r²SCAN gives Ni3Sb in Pm-3m a crystallographic density D_x of 9.82 g/cm3, an atomisation energy per atom of 4.21 eV atom⁻¹ and a total density of states (TDOS) at E_F of 0.831 per eV per atom.
PBEsol predicts that La2N4SSi2 in P2_1 has a crystallographic density D_x of 5.16 g/cm3 and an E_compound − E_competing phases of 85 meV/atom.
r²SCAN+rVV10 predicts that LiBiSe2 in P3m1 has a crystallographic density D_x of 5.94 g/cm3, an E_compound − E_competing phases of 22 meV/atom and an atomisation energy per atom of 3.20 eV atom⁻¹.
r²SCAN+rVV10 predicts that Be3MgTe4 in P-4m2 has a crystallographic density D_x of 4.67 g/cm3, an E_compound − E_competing phases of 43 meV/atom and an atomisation energy per atom of 3.48 eV atom⁻¹.
r²SCAN predicts that CoSnW in F-43m has a crystallographic density D_x of 11.92 g/cm3, an E_compound − E_competing phases of 392 meV/atom, an atomisation energy per atom of 4.93 eV atom⁻¹ and a total density of states (TDOS) at E_F of 1.42 per eV per atom.
PBEsol predicts that Cs2Pd in Fm-3m has a crystallographic density D_x of 4.53 g/cm3 and an E_compound − E_competing phases of 137 meV/atom.
PBEsol gives monoclinic molybdenum(IV) oxide in P2_1/c a crystallographic density D_x of 6.53 g/cm3, an E_compound − E_competing phases of -50 meV/atom and a total density of states (TDOS) at E_F of 0.18 per eV per atom. Experimentally, MoO2 (P21/c) has a density of 6.47 g/cm³ (distorted rutile).
r²SCAN predicts that ZnSiO3 in Pnma has a crystallographic density D_x of 5.69 g/cm3, an E_compound − E_competing phases of 229 meV/atom and an atomisation energy per atom of 5.19 eV atom⁻¹. In experiments on ZnSiO3 (amorphous), the density is 3.86 g/cm³ (glass).
r²SCAN predicts that N5OPSi3 in P2_1 has a crystallographic density D_x of 2.90 g/cm3, an E_compound − E_competing phases of 6 meV/atom and an atomisation energy per atom of 5.73 eV atom⁻¹.
PBEsol gives CoScTe in F-43m a crystallographic density D_x of 7.22 g/cm3 and an E_compound − E_competing phases of -16 meV/atom.
r²SCAN predicts that CaLaO2 in I4_1/amd has a crystallographic density D_x of 5.60 g/cm3, an E_compound − E_competing phases of 122 meV/atom and a total density of states (TDOS) at E_F of 0.31 per eV per atom.
r²SCAN predicts that nordenskiöldine (B2CaO6Sn) has a crystallographic density D_x of 4.17 g/cm3, an E_compound − E_competing phases of -16 meV/atom and an atomisation energy per atom of 6.11 eV atom⁻¹. In experiments on B2CaO6Sn (R-3), the density is 4.2 g/cm³ (nordenskiöldine, dolomite type, natural mineral).
r²SCAN gives Bi2ZnTiO6 (bismuth zinc titanate) in Pc a crystallographic density D_x of 7.58 g/cm3, an E_compound − E_competing phases of 30 meV/atom and an atomisation energy per atom of 4.74 eV atom⁻¹.
r²SCAN+rVV10 predicts that AgBaP in P6_3/mmc has a crystallographic density D_x of 5.95 g/cm3, an E_compound − E_competing phases of -62 meV/atom and an atomisation energy per atom of 3.87 eV atom⁻¹.
vdW-DF-cx predicts that GeMg6Sb in P4/nmm has a crystallographic density D_x of 2.95 g/cm3, an E_compound − E_competing phases of 35 meV/atom and a total density of states (TDOS) at E_F of 0.21 per eV per atom.
r²SCAN gives Fe9Sn in P4/m a crystallographic density D_x of 8.16 g/cm3, an E_compound − E_competing phases of 49 meV/atom, an atomisation energy per atom of 4.48 eV atom⁻¹ and a total density of states (TDOS) at E_F of 0.55 per eV per atom.
r²SCAN predicts that RbHf2Zr4As3Te6 in C2/m has a crystallographic density D_x of 5.96 g/cm3, an E_compound − E_competing phases of -24 meV/atom, an atomisation energy per atom of 4.87 eV atom⁻¹ and a total density of states (TDOS) at E_F of 0.38 per eV per atom.
r²SCAN+rVV10 predicts that SiTiY in P4/nmm has a crystallographic density D_x of 4.44 g/cm3, an E_compound − E_competing phases of -32 meV/atom, an atomisation energy per atom of 5.45 eV atom⁻¹ and a total density of states (TDOS) at E_F of 0.40 per eV per atom.
r²SCAN gives HgSiSr4 in Pmc2_1 a crystallographic density D_x of 4.50 g/cm3, an E_compound − E_competing phases of 37 meV/atom, an atomisation energy per atom of 2.45 eV atom⁻¹ and a total density of states (TDOS) at E_F of 0.49 per eV per atom.
r²SCAN gives VAl3B8 in P6/mmm a crystallographic density D_x of 3.65 g/cm3, an E_compound − E_competing phases of 33 meV/atom, an atomisation energy per atom of 5.61 eV atom⁻¹ and a total density of states (TDOS) at E_F of 0.17 per eV per atom.
r²SCAN+rVV10 predicts that Hf3S6Y in C2/m has a crystallographic density D_x of 6.40 g/cm3, an E_compound − E_competing phases of 8 meV/atom, an atomisation energy per atom of 6.23 eV atom⁻¹ and a total density of states (TDOS) at E_F of 0.40 per eV per atom.
r²SCAN+rVV10 gives CoSbSe in P213 a crystallographic density D_x of 8.06 g/cm3, an E_compound − E_competing phases of 20 meV/atom and an atomisation energy per atom of 3.80 eV atom⁻¹. In the lab, CoSbSe (marcasite type, Pnnm) shows a density of 7.68 g/cm³ (298 K, X-ray density).
r²SCAN+rVV10 predicts that rock-salt silver(I) chloride in Fm-3m has a crystallographic density D_x of 5.72 g/cm3, an E_compound − E_competing phases of -49 meV/atom and an atomisation energy per atom of 2.91 eV atom⁻¹. When it is measured, the density is 5.56 g/cm³ (single crystal, 293 K) and the cohesive energy is 533.3 kJ/mol (enthalpy of atomisation at 298.15 K).
r²SCAN gives Fe2RuTi3 in P-3m1 a crystallographic density D_x of 7.42 g/cm3, an E_compound − E_competing phases of 18 meV/atom, an atomisation energy per atom of 5.35 eV atom⁻¹ and a total density of states (TDOS) at E_F of 0.20 per eV per atom.